DFT results

Compound; Symmetry; Functional; Remark; Result
Ga3AlP2Sb2; Fmm2; PET-OMat-S (machine-learned potential); -; "G_H 35.51 GPa; E_VRH 88.30 GPa; maximum phonon frequency at Γ (simulation cell) 369.2 cm⁻¹; energy relative to the ordered Pmm2 structure 0.117 meV/atom"
TaCrMo2P4; Pmm2; PET-OMat-S (machine-learned potential); -; "G_H 121.7 GPa; E_VRH 303.4 GPa; Poisson's ratio (Hill) 0.246; longitudinal sound speed in the polycrystalline material 6.743 km/s; polycrystalline transverse sound velocity 3.912 km/s; Debye temperature Θ_D from the average sound velocity 532.2 K"
NaHTeO4; P21/c; MACE-MPA-0+D3(BJ) (machine-learned potential); -; "G_H 11.44 GPa; E_VRH 27.71 GPa; Poisson's ratio (Hill) 0.212; longitudinal sound speed in the polycrystalline material 2.903 km/s; polycrystalline transverse sound velocity 1.756 km/s; Debye temperature Θ_D from the average sound velocity 241.0 K"
CdZn5SeTe5; P3m1; DFT (PBEsol); -; "G_H 21.39 GPa; E_VRH 56.08 GPa; C11 78.30 GPa; C12 36.56 GPa; C13 29.16 GPa"
K3P; P63/mmc; DFT-LDA; -; "G_H 8.22 GPa; E_VRH 21.32 GPa; C11 31.23 GPa; C12 16.25 GPa; C13 5.73 GPa; C33 39.10 GPa"
Ba2RuSnO6; P4/mmm; MACE-MPA-0 (machine-learned potential); -; "G_H 74.05 GPa; E_VRH 189.2 GPa; C11 231.5 GPa; C12 99.17 GPa; C13 95.97 GPa; C33 231.5 GPa"
Zr3GeO8; R-3m; rigid-ion Morse (force field); -; "G_H 129.7 GPa; E_VRH 339.0 GPa; C11 437.8 GPa; C12 191.7 GPa; C13 236.2 GPa; C33 437.8 GPa"
Cs2TaPAs; Immm; SevenNet-l3i5 (machine-learned potential); doubtful: it relaxed to a cell whose proportions differ from the given one's by over 8%; "G_H 9.03 GPa; E_VRH 22.59 GPa; Poisson's ratio (Hill) 0.251; longitudinal sound speed in the polycrystalline material 2.470 km/s; polycrystalline transverse sound velocity 1.425 km/s; Debye temperature Θ_D from the average sound velocity 136.3 K"